orthorhombic ZnSiN2, +3.6% shear strain between [001] and [100] by DSH (remark: doubtful: differences from other cells or methods may come from unequal k-meshes, smearings or other settings) → calculated bandgap 5.50 eV
Y4PSb3 (Cmmm), on the lattice of Sc4PSb3 by LDA+U → density of states within about 0.2 eV of the Fermi energy 0.165 states/eV per atom